Simulation summary

r²SCAN + Boltzmann transport with a constant relaxation time predicts that Rh$_2$Sb (Pnma) (r2SCAN-relaxed structure, b < a < c) (remark: this method missed its lab check on Hall coefficients for a constant mean free path) has a low-field Hall coefficient R$_0$ for H ∥ a at T = 295 K of 0.756 ×10⁻¹⁰ m³/C, an ordinary low-field Hall coefficient R$_H$ for B ∥ b at 295 K (negative for electrons) of 7.31 ×10⁻¹⁰ m³/C, an ordinary part of the weak-field Hall coefficient at 295 K for H//c (R$_H$ < 0 if electron-like) of 3.57 ×10⁻¹⁰ m³/C and a directional mean of the ordinary Hall coefficient for ω$_{cτ}$ ≪ 1 at 295 K (R$_H$ < 0 for electrons) of 3.88 ×10⁻¹⁰ m³/C. PBEsol + Boltzmann transport with a constant relaxation time predicts that Ga$_9$Pd$_2$Lu$_3$ (Immm) (crystal structure from r²SCAN, cell edges a, b, c in order of increasing length) (remark: the same calculation in r2SCAN missed its lab check on Hall coefficients for a constant mean free path; a component's sign depends on the scattering that is assumed) has a low-field Hall coefficient R$_0$ for H ∥ a at T = 295 K of 4.77 ×10⁻¹⁰ m³/C, an ordinary low-field Hall coefficient R$_H$ for B ∥ b at 295 K (negative for electrons) of 1.69 ×10⁻¹⁰ m³/C, an ordinary part of the weak-field Hall coefficient at 295 K for H//c (R$_H$ < 0 if electron-like) of 6.61 ×10⁻¹⁰ m³/C and a directional mean of the ordinary Hall coefficient for ω$_{cτ}$ ≪ 1 at 295 K (R$_H$ < 0 for electrons) of 4.36 ×10⁻¹⁰ m³/C. PBEsol + Boltzmann transport with a constant mean free path predicts that Nb2PdS6 (C2/m) (r2SCAN structure, axes b < c < a) (remark: the same calculation in r2SCAN missed its lab check; without dispersion, so weakly bound layers or chains may lie too far apart; it has a gap, or nearly one, in some functional, so may be no metal; the mean Hall coefficient's sign depends on the scattering that is assumed; so anisotropic that a polycrystal's value can lie far from the mean; numerically unsure, as it hardly conducts in one direction) has a directional mean of the ordinary Hall coefficient for ω$_{cτ}$ ≪ 1 at 295 K (R$_H$ < 0 for electrons) of -3.31 ×10⁻¹⁰ m³/C. LAK + Boltzmann transport with a constant mean free path predicts that In$_5$Hf$_2$ (P4/mbm) (at the r2SCAN equilibrium geometry) (remark: the same calculation in r2SCAN missed its lab check; so anisotropic that a polycrystal's value can lie far from the mean) has a low-field Hall coefficient R$_0$ for H ∥ a at T = 295 K of 8.89 ×10⁻¹⁰ m³/C, an ordinary part of the weak-field Hall coefficient at 295 K for H//c (R$_H$ < 0 if electron-like) of 3.63 ×10⁻¹⁰ m³/C and a directional mean of the ordinary Hall coefficient for ω$_{cτ}$ ≪ 1 at 295 K (R$_H$ < 0 for electrons) of 7.14 ×10⁻¹⁰ m³/C. PBEsol + Boltzmann transport with a constant relaxation time gives Pt$_3$Ca$_5$ (I4/mcm) (at the r2SCAN equilibrium geometry) (remark: the same calculation in r2SCAN missed its lab check on Hall coefficients for a constant mean free path) a low-field Hall coefficient R$_0$ for H ∥ a at T = 295 K of 2.84 ×10⁻¹⁰ m³/C, an ordinary part of the weak-field Hall coefficient at 295 K for H//c (R$_H$ < 0 if electron-like) of 2.88 ×10⁻¹⁰ m³/C and a directional mean of the ordinary Hall coefficient for ω$_{cτ}$ ≪ 1 at 295 K (R$_H$ < 0 for electrons) of 2.85 ×10⁻¹⁰ m³/C. PBEsol + Boltzmann transport with a constant relaxation time predicts that aluminum (at the r2SCAN equilibrium geometry) (remark: the same calculation in r2SCAN missed its lab check on Hall coefficients for a constant mean free path) has an ordinary low-field Hall coefficient R$_H$ at 295 K (negative for electrons) of -0.120 ×10⁻¹⁰ m³/C. LAK + Boltzmann transport with a constant relaxation time gives LaCuGe2 (Cmcm) (r2SCAN structure, axes c < a < b) (remark: the same calculation in r2SCAN missed its lab check on Hall coefficients for a constant mean free path; the mean Hall coefficient's sign depends on the scattering that is assumed; so anisotropic that a polycrystal's value can lie far from the mean) a low-field Hall coefficient R$_0$ for H ∥ a at T = 295 K of 2.61 ×10⁻¹⁰ m³/C, an ordinary low-field Hall coefficient R$_H$ for B ∥ b at 295 K (negative for electrons) of 2.00 ×10⁻¹⁰ m³/C, an ordinary part of the weak-field Hall coefficient at 295 K for H//c (R$_H$ < 0 if electron-like) of -0.216 ×10⁻¹⁰ m³/C and a directional mean of the ordinary Hall coefficient for ω$_{cτ}$ ≪ 1 at 295 K (R$_H$ < 0 for electrons) of 1.47 ×10⁻¹⁰ m³/C. HSE06 + Boltzmann transport with a constant relaxation time predicts that Li2Ta3N5 (C2/m) (r2SCAN structure, axes b < c < a) (remark: the same calculation in r2SCAN missed its lab check on Hall coefficients for a constant mean free path; so anisotropic that a polycrystal's value can lie far from the mean) has a directional mean of the ordinary Hall coefficient for ω$_{cτ}$ ≪ 1 at 295 K (R$_H$ < 0 for electrons) of -3.46 ×10⁻¹⁰ m³/C.